Computed values

DFT (r2SCAN) run on InGaZnO4 in the amorphous state, 12 O atoms (those within 4 Å of the defect) at an O vacancy (charge +2; the missing O was bonded to 2 In, 1 Ga and 1 Zn; nearest metals In at 2.3 Å, In at 2.3 Å, Zn at 2.5 Å, Ga at 2.9 Å and Ga at 3.2 Å) (remark: not checked against measurements; a learned potential made the glass; without the cell's charged background, about 0.2 eV higher per unit of positive charge) finished: mean initial-state O 1s binding-energy shift (relative to the same atoms without the defect) = 0.25 eV
DFT (r2SCAN) run on low quartz (O2Si), pair made of oxygen-site carbon and the potassium interstitial (C_O–K_i), charge 0, C1 symmetry, local vibrational mode: the 2nd highest of 2, in a phonon gap (remark: its lab check passed, but had no case like this; may lie within the host's longitudinal optical band) finished: harmonic wavenumber = 909 cm-1, harmonic wavenumber (¹³C in place of ¹²C at the defect's C) = 886 cm-1, harmonic wavenumber (³⁰Si in place of ²⁸Si at a Si 1.84 Å from the defect's C) = 905 cm-1